otherwise clean 2×2-reconstructed GaAs(111)A, reaction C(CH3)3* → H* + CH2C(CH3)2(g) (β-hydride elimination; the group's β H atom goes to a surface As atom that is bonded to its site) at two bonded surface atoms (Ga-C(CH3)3 and bare As), 1.66 nm² surface cell by r2SCAN+rVV10 -> product-state bond length of the newly formed H–As bond 1.51 Å
(01-12) facet of InF3, ligand transfer F* + TiCl4 → Cl* + TiFCl3, which hands Cl to a top In atom (originally bonded to 6 F; already with 2 Cl in place of as many F), 1.17 nm² surface cell by ωB97M-V//r2SCAN+rVV10 (remark: not checked against measurements; the ligand ends on another atom) -> E_rxn, isolated reactants to isolated products -0.27 eV
reactant complex of the gas-phase reaction Mo(MeCp)(CO)(NO) + Si(CH3)(OSiH3)3 → Mo(Si(OSiH3)3)(MeCp)(CH3)(CO)(NO), singlet; second reactant: a molecular model of a methyl; surface modeled: a low-k organosilicate by PBE0-D3(BJ)//ωB97X-D3(BJ) (remark: not checked against measurements) -> enthalpy minus the summed enthalpies of the isolated reactants, all at 298 K -178.8 kJ mol⁻¹
ZnSe (F-43m), in shear on (111) along [11-2], other stresses relaxed by r²SCAN -> Cauchy shear stress at 1.4% shear strain 0.31 GPa, Cauchy shear stress at 3.5% shear strain 0.76 GPa, Cauchy shear stress at 7% shear strain 1.41 GPa, Cauchy shear stress at 10.5% shear strain 1.98 GPa, Cauchy shear stress at 14% shear strain 2.45 GPa, Cauchy shear stress at 17.5% shear strain 2.85 GPa
amorphous Ga-Zn oxide (Ga:Zn = 2:1), O atom (bonded to 1 Ga and 2 Zn; to 1 Ga and 3 Zn without the defect; 3.05 Å from the defect) at an O vacancy holding one H (charge -1; as H on metal; the missing O was bonded to 2 Ga and 2 Zn; nearest metals Ga at 1.6 Å, Ga at 2.1 Å, Zn at 2.4 Å, Zn at 3.3 Å and Zn at 3.4 Å) by LAK on r2SCAN geometries (remark: such values missed their lab check; a learned potential made the glass; metals trap two of the electrons; includes a lasting rearrangement of the glass) -> oxygen-17 quadrupolar coupling C_Q 3.75 MHz
bare TiN(100), surface Ti atom (bonded to 5 N, and to C of the adsorbate; 0.1 Å above the adsorbate-free surface's top heavy atom; one of 2 alike) beside the adsorbed product of the step AlMe2* → AlMe* + Me* (earlier: AlMe3 monomer dissociates at its bond to Me), coverage 0.86 per nm² by r2SCAN+rVV10 (remark: the program warned about the relaxation's electronic state; the product may have lower forms) -> distance from Ti to its nearest bonded N neighbour 2.11 Å, longest Ti–N bond length 2.28 Å, titanium–carbon bond distance to the adsorbate 2.15 Å
Ga-Zn-O in the amorphous phase (Ga:Zn at. ratio 1:1), O atom (bonded to 2 Ga and 1 Zn; 3.42 Å from the defect) at an O vacancy holding one H (charge -1; as H on metal; the missing O was bonded to 1 Ga and 2 Zn; nearest metals Zn at 1.5 Å, Zn at 2.1 Å, Ga at 2.7 Å, Ga at 2.9 Å and Ga at 3.4 Å) by r²SCAN (remark: such values missed their lab check; a learned potential made the glass; metals trap two of the electrons) -> oxygen-17 quadrupolar coupling C_Q 4.82 MHz, η (EFG) 0.62
exchange reaction SiH3F(g) + BH3(g) → SiH4(g) + BH2F(g) by r2SCAN-D4//ωB97X-D3(BJ) (remark: not checked against measurements) -> ΔHr(T = 298 K) -28.3 kJ mol⁻¹
reaction Ru(Me-amd)2(CO)2* → Ru(Me-amd)(CO)2* + Me-amd* on Al-terminated RuAl(100) precovered with 1.9 Me-amd per nm², 1.61 nm² cell, Me-amd: N,N'-dimethylacetamidinate by optB88-vdW//rev-vdW-DF2 (remark: the same calculation in rev-vdW-DF2 missed its lab check on clean surfaces' barriers; any barrier to entering the layer is left out; DFT didn't follow the whole path) -> Ea,app (from the gas-phase reactant) -1.73 eV
β-Si3N4(0001) functionalized with NH2 at 6.0/nm² and NH at 6.0/nm², band of the rock of CH3 bonded to N (the higher in wavenumber of 2 such; 3 modes per cell) at the reacting site after the step N-H* + Hf(NMe2)4 → N-Hf(NMe2)3* + HNMe2, cell area 1.5 nm² by r2SCAN+rVV10 (remark: such values missed their lab check in r2SCAN+rVV10; the product may have lower forms) -> intensity-weighted centroid of the harmonic frequencies 1259 cm-1
Al2SiO5 on GaN(0001), O atom (bonded to 1 Si at 1.56 Å and 1 Al at 1.73 Å with an angle of 163°; 3.3 Å from the defect's centre; 2.7 Å into the amorphous Al2SiO5 from the interface at the Ga face (0001) of GaN) at a Ga dangling bond (backed by three N) with added F (charge 0; 0.2 Å into the GaN from the interface at the Ga face (0001) of GaN) in a stack by r2SCAN ΔSCF on HSE06 geometries (remark: atoms' shifts narrowly missed their lab check; one small model of the interface) -> O 1s BE shift vs. the same atom without the defect -0.23 eV
ZrO2/SiO2 on Si(001), O atom (bonded to 2 Si at 1.65 to 1.66 Å with an angle of 140°; 2.6 Å from the defect's centre; 2.9 Å into the amorphous SiO2 from the Si/SiO2 interface at the channel's upper face) at an O vacancy (charge 0; 2.2 Å into the amorphous SiO2 from the Si/SiO2 interface at the channel's upper face) in a stack by PBEsol ΔSCF on HSE06 geometries (remark: atoms' shifts narrowly missed their lab check; one small model of the interface) -> O 1s binding energy shift with respect to the average peak position within the amorphous SiO2 on top of the channel without the defect -0.35 eV, initial-state (ground-state) contribution to the O 1s CLS vs. the mean line in defect-free amorphous SiO2 on the upper face of the channel -0.11 eV, final-state (screening) part of the O 1s shift relative to the mean line inside the amorphous SiO2 on the channel's upper face without the defect -0.24 eV